DFT results

Q: What does r2SCAN give for monoclinic Sr17Cu18AgP18(20-1) surface (#5)?
A: The surface formation energy is 0.96 J/m2.

Task: estimate the r2SCAN result for orthorhombic MgPt4Cu(131) surface (#65) (remark: on (131), nearest to Pt).
Answer: CH4 dissociated-state energy with the fragments next to each other (r2SCAN meta-GGA) 0.09 eV

Task: estimate the r2SCAN result for the (001) surface of triclinic Bi4Cu4W7O29(SeO3) (#1).
Answer: surface formation energy 0.54 J/m2

Task: estimate the the study of a defect (r2SCAN+rVV10, against HSE06's band edges, with one trapped carrier's self-interaction removed) result for a Li substitutional on Pb in triclinic Cs2PbO2 (#2).
Answer: defect formation energy at mid-gap under the most favorable growth conditions 0.96 eV

Q: What does r2SCAN give for the (102) surface of AuGaTe (P21/c)?
A: The surface formation energy is 0.31 J/m2.

Task: estimate the r2SCAN result for monoclinic Hf5MoN6 (#12).
Answer: total magnetic moment per atom 0.00 μB/atom

Q: What does r2SCAN give for orthorhombic Hf2Ni3Si4 (#64)?
A: The heat of formation is -0.76 eV/atom.

Q: What does r2SCAN give for tetragonal SrAg9Ga2(100) surface (#141)?
A: The surface formation energy is 0.89 J/m2.